Computed values

PtCaP in P-6m2 | r²SCAN | absorption of a small sphere in water (400 to 700 nm) 25 μm²/μm³ | absorption of a small sphere in water (700 to 1350 nm) 3.6 μm²/μm³
Ga5ZnY2 in I4mm | r²SCAN | absorption of a small sphere in water (400 to 700 nm) 9.8 μm²/μm³ | absorption of a small sphere in water (700 to 1350 nm) 2.9 μm²/μm³
In4GeS3 in Pmmn | r²SCAN+rVV10 | absorption of a small sphere in water (400 to 700 nm) 14 μm²/μm³ | absorption of a small sphere in water (700 to 1350 nm) 7.9 μm²/μm³
Ga2RuMg3 in Immm | r²SCAN | absorption of a small sphere in water (400 to 700 nm) 17 μm²/μm³ | absorption of a small sphere in water (700 to 1350 nm) 6.6 μm²/μm³